crystal  space group  case  theory  remark  Seebeck coefficient at 300 K and a carrier concentration of 1e+18 cm⁻³ [μV/K]  Seebeck coefficient at 300 K and a carrier concentration of 1e+19 cm⁻³ [μV/K]  Seebeck coefficient at 300 K and a carrier concentration of 1e+20 cm⁻³ [μV/K]  Seebeck coefficient at 300 K and a carrier concentration of 1e+21 cm⁻³ [μV/K]
Na2Mg(SeO4)2·2H2O  P-1  mobile holes (h⁺)  r2SCAN+SOC  The holes are so heavy that they may hop rather than move in bands, which the calculation assumes  738  540  344  164